Computed values

[r2SCAN] Cu [Fm3̄m, cubic], Zn_Cu at the (111) intrinsic stacking fault (remark: this method missed its lab check): change in fault energy per 1% of sites, estimated for a dilute random solid solution = -2.0 mJ/m²
[r2SCAN] Ru [P6₃/mmc, hexagonal], tungsten on a ruthenium site at an I1-type (0001) stacking fault (remark: this method missed its lab check; the reference site may not be converged): change in fault energy per 1% of sites, estimated for a dilute random solid solution = -3.4 mJ/m²
[r2SCAN] Ir [Fm-3m], In on Ir's site at the coherent twin boundary on (111) (remark: this method missed its lab check): change in fault energy per 1% of sites, estimated for a dilute random solid solution = -6.5 mJ/m²